When unstrained TiO2 (anatase, I41/amd) is measured, the smallest direct gap is 3.5 eV. According to HSE06, TiO2 (space group P42/nmc) (on the lattice of HfO2) has a calculated smallest valence-to-conduction band gap at the same k-point of 3.604 eV.